formula & space group & system & method & result & experimental value \\
\hline
Zr4CN3 & P4/mmm & on the lattice of Ti4CN3 & GGA-PBEsol & basal-plane ρ$_e$-ph at 300 K 6.521 uOhm cm; e-ph resistivity at 300 K (I ∥ c) 6.530 uOhm cm; EPC constant λ 0.465; 300 K electron mean free path 12.42 nm & - \\
3C-Ag & - & - & GGA-PBE & bulk modulus B 92 GPa & bulk modulus 103.6 GPa (single crystal, from (C11+2C12)/3, ultrasonic) \\